threefold-coordinated Ge (three Ge neighbours) with added F near the interface of nitrogen-incorporated GeO$_{2}$ on Ge(001), at a depth of 0.9 Å in the Ge from interface 2; DFT (r2SCAN) (remark: one site in one model; one charge is only metastable; a lower structure may be missing; the same calculation in HSE06 missed its lab check); thermodynamic transition level ε(0/-2) relative to the Ge valence band maximum 1.30 eV
near-interface H interstitial in SiO$_{2}$/Ge(001), 0.4 Å from interface 2 in a-SiO$_{2}$, bonded to 1 O for q = +1 and to 1 O for q = -1; DFT (r2SCAN) (remark: one site in one model; one charge is only metastable; the H stays a proton, with its electrons on the stack's own atoms; the same calculation in HSE06 missed its lab check); thermodynamic transition level ε(+1/0) relative to the Ge valence band maximum 0.67 eV
interstitial H near the interface of Al2O3 on Ge(001), 0.2 Å into the Ge from interface 1, the upper (001) face of Ge against Al2O3, bonded to 1 O at charge +1, bonded to 1 Ge at charge -1; TASK (remark: one site in one model; its depth differs with its charge; the same calculation in HSE06 missed its lab check); thermodynamic transition level ε(+1/-1) relative to the Ge valence band maximum 0.68 eV